{"compound": "barium iridium oxide Ba3Ir2O9", "space_group": "R-3c", "system": "(10-14) face", "method": "r²SCAN", "E_surf [J/m²]": 0.67}
{"compound": "NbO5P", "space_group": "P4_2/m", "method": "r²SCAN", "crystal density [g/cm³]": 4.56, "energy relative to competing phases [meV atom⁻¹]": 259, "cohesive energy (E_coh) [eV atom⁻¹]": 5.85}
{"compound": "Ba3CS", "space_group": "P-1", "method": "r²SCAN", "remark": "the magnetic order is undecided", "maximum magnetic moment on an individual atom [μ_B]": 0.19, "μ_0M_s [T]": 0.00, "spin polarization ratio at the Fermi energy (absolute value) [%]": 0.00, "magnetic energy difference ΔE = E_other − E_FM (lowest-energy other order) [meV per magnetic atom]": -3}
{"compound": "cesium tungsten sulfide Cs4WS5", "space_group": "P2_1/m", "method": "DD-RSH-CAM with spin-orbit coupling", "calculated band gap [eV]": 2.47}
{"compound": "Mo2CrB2", "space_group": "P4/mbm", "system": "double counting: fixed, kelvin: 600", "method": "PBEsol+DMFT at 600 K with a fixed double counting", "percentage of magnetic-ion-derived states at the poorer edge of the DMFT gap E_g, reported as 0 if E_g is zero or set by a wide band [%]": 0.00}
{"compound": "LaNbO4", "space_group": "P3121", "method": "r²SCAN", "E_form [eV atom⁻¹]": -3.22}
{"compound": "Ti8MnCu7 intermetallic", "space_group": "P4mm", "method": "r²SCAN", "volume per atom [Å³/atom]": 14.3}
{"compound": "Cu2HgS2SiTe2 (100) surface", "space_group": "C2", "method": "r²SCAN", "E_surf [J/m²]": 0.26}